DFT results

Crystal & Space group & Theory & Remark & Result \\
\hline
carbon disulfide & R-3m, no. 166 & GLLB-SC & - & directional harmonic mean hole mass ⟨1/m$_{h}$*⟩⁻¹ 1.510 mₑ \\
ZnBeSeTe & Ima2, no. 46 & HSE & - & electron band mass 0.23 mₑ \\
Hf2ZrS4Te2 & P3m1 & r2SCAN+D3(BJ) & - & unit cell dimension a 3.733 angstrom; c-axis lattice parameter 18.64 angstrom; crystal density 6.141 g/cm³; mean nearest-neighbour (NN) spacing 2.619 angstrom \\
Fe$_{4}$BaO$_{7}$ & P6$_{3}$/m, no. 176 & vdW-DF & not the ground state; doubtful: it includes the strain energy of another functional's geometry & ΔH$_{f}$ -1.72 eV/atom \\
TaSrH$_{7}$ & P2$_{1}$/m, no. 11 & GGA-PBEsol & doubtful & electron band mass 2.29 mₑ \\
MoV$_{3}$C$_{4}$ & P4/mmm, no. 123 & GGA-PBEsol & - & DOS within ~0.4 eV of E$_{F}$ 0.554 states/eV per atom \\
PbBaTeO$_{6}$ & P312, no. 149 & r²SCAN & - & C$_{33}$ 92.27 GPa; C$_{44}$ 32.59 GPa; VRH Poisson's ratio 0.320; longitudinal sound velocity v$_{l}$ (polycrystalline) 4.567 km s⁻¹; polycrystalline shear wave velocity 2.349 km s⁻¹; Debye temperature from elastic constants 306.8 K \\
AgCO$_{3}$ & R-3c, no. 167 & GGA-PBEsol & - & volume 11.2 Å³ per atom \\